[Au(C₂H₃O₂)(OH)]⁻(aq), linear, singlet, ligand bound by 1 carboxyl O; ligand, in any protonation state: acetate by ωB97M-V/SMD//B3LYP-D4 with no outer waters -> partial charge on Au from IAO population analysis 0.46 e, net IAO charge of the acetate ligand -0.76 e, q_IAO(OH ligand) -0.70 e, q_IAO(most positive H) 0.378 e